Simulation summary

| Formula | System | Method | Remark | Quadrupole coupling C_Q of ⁷¹Ga [MHz] | Field-gradient asymmetry η |
|---|---|---|---|---|---|
| InGaZnO₄ quenched into the amorphous state at 3 K ps⁻¹ | Ga atom (bonded to 5 O; 2.11 Å from the defect) at an O vacancy holding two H (charge +2; as one H on metal and a hydroxyl; the missing O was bonded to 3 Ga; nearest metals Ga at 1.6 Å, Ga at 2.1 Å, Ga at 2.7 Å, Ga at 2.9 Å and In at 3.4 Å) | r2SCAN | such values missed their lab check; a learned potential made the glass; includes a lasting rearrangement of the glass | 22.1 | 0.57 |